At the r2SCAN level, Ga as a dilute alloying solute in LuTc2SiC [No. 63] shows a heat of solution of Ga on Si's site of -0.07 eV, a heat of solution of Ga on Si's site at saturation of 0.24 eV and a change of volume by one atom of Ga on Si's site of 1.7 Å³.